Computed values

When a neutral Zr-on-Mo antisite in HfZrMoN3 (P63mc) (48-atom cell, from the pure elements) is calculated with r2SCAN+SOC (remark: doubtful: it includes the strain energy of another functional's geometry), the formation energy E<sub>f</sub> is -4.5 eV. We ran SG4 on the Cs<sub>2</sub>KRhCl<sub>6</sub> (1 1 0) surface (Fm-3m, no. 225) (11.2 Å film) and found that its E<sub>vac</sub> − E<sub>VBM</sub> is 5.2 eV. We ran rVV10 on a 2D slab of Sn<sub>2</sub>PtS<sub>6</sub> (C2/m, no. 12) (1 layer) and found that its E<sub>vac</sub> − E<sub>VBM</sub> is 6.5 eV. We ran HSE06 on K<sub>2</sub>PdF<sub>3</sub>Cl (Amm2, no. 38) and found that its lattice constant a is 3.658 Å, its b lattice parameter is 9.722 Å and its unit cell dimension c is 8.181 Å.